DFT results

When Ba2STe [No. 123] is calculated with AM05, the E − E(R-3m) is 57.14 meV/atom.
We ran SevenNet-l3i5 (machine-learned potential) on Y3NbO7 [Cmcm] and found that its formation energy per atom is -3.26 eV per atom.